Calculated properties

magnesium silicofluoride (MgSiF₆) in Fm3̄m, no. 225 / r2SCAN / formation enthalpy: -3.60 eV per atom
NH₄Mo₃S₆·NH₃ in P1, no. 1 / r²SCAN+rVV10 / formation enthalpy: -0.64 eV per atom
CoMg₆O₇ in R3̄, no. 148 / HSE06 / formation enthalpy: -2.61 eV per atom
PtGe2Te2I2Br2 in P-3m1 / rev-vdW-DF2 / formation enthalpy: -0.41 eV per atom